Calculated properties

DFT (r2SCAN) run on Ni₃Zn₂Ge in #65 finished: formation energy from the elements = -0.23 eV/atom
r²SCAN+rVV10 run on Y₆SbAs₃Se₂ in #12 finished: formation energy from the elements = -1.88 eV/atom
DFT (r2SCAN) run on CaLaZn₄ in #216 finished: formation energy from the elements = -0.31 eV/atom
DFT (r2SCAN) run on Fr4Pd(PO4)2 in P-1 finished: formation energy from the elements = -2.13 eV/atom
DFT (r2SCAN) run on Zr₂Rh₅Ge in #55 finished: formation energy from the elements = -0.91 eV/atom
DFT (r2SCAN) run on La₁₂ZrCo₇ in #148 finished: formation energy from the elements = 0.03 eV/atom
DFT (r2SCAN) run on K2LaAtO6 in Fm-3m finished: formation energy from the elements = -1.72 eV/atom
DFT (r2SCAN) run on Cs4RbCd3F12 in Im-3m finished: formation energy from the elements = -2.63 eV/atom
r²SCAN+rVV10 run on C10H4Cl8N2Zn in P42nm finished: formation energy from the elements = -0.25 eV/atom
DFT (r2SCAN) run on ScV₄Ru₅ in #123 finished: formation energy from the elements = -0.39 eV/atom
DFT (r2SCAN) run on PmSmTb2N4 in P2/m finished: formation energy from the elements = -1.81 eV/atom
r²SCAN+rVV10 run on Fr₂PdAs₂ in #63 finished: formation energy from the elements = -0.60 eV/atom